{"formula": "a 5-atom Nb cluster on Cu(111)", "case": "lowest heaped or upright form", "xc": "r²SCAN+rVV10", "shortest Nb-Nb distance within the cluster [Å]": 2.50, "shortest distance to a surface Cu atom [Å]": 2.57, "net Bader charge on the cluster [e]": 1.55, "net Hirshfeld spin moment on the cluster [μB]": 0.0, "adhesion energy against the free cluster frozen in this shape (positive if bound) [eV]": 9.68}
{"formula": "a 6-atom Nb cluster on monolayer h-BN", "case": "lowest flat-lying form", "xc": "r²SCAN+rVV10", "shortest Nb-Nb distance within the cluster [Å]": 2.27, "shortest distance to a surface N atom [Å]": 2.21, "net Bader charge on the cluster [e]": 1.66, "net Hirshfeld spin moment on the cluster [μB]": 1.9, "adhesion energy against the free cluster frozen in this shape (positive if bound) [eV]": 4.80}
{"formula": "a 6-atom Nb cluster on monolayer WSe2", "case": "lowest heaped or upright form", "xc": "r²SCAN+rVV10", "shortest Nb-Nb distance within the cluster [Å]": 2.59, "shortest distance to a surface Se atom [Å]": 2.56, "net Bader charge on the cluster [e]": 1.70, "net Hirshfeld spin moment on the cluster [μB]": 1.5, "adhesion energy against the free cluster frozen in this shape (positive if bound) [eV]": 5.49}
{"formula": "monolayer MoS2 with an adsorbed Nb_3 cluster", "case": "most stable of the structures adsorbed flat", "xc": "r²SCAN+rVV10", "shortest Nb-Nb distance within the cluster [Å]": 2.70, "shortest distance to a surface S atom [Å]": 2.32, "net Bader charge on the cluster [e]": 2.41, "net Hirshfeld spin moment on the cluster [μB]": 0.5, "adhesion energy against the free cluster frozen in this shape (positive if bound) [eV]": 6.72}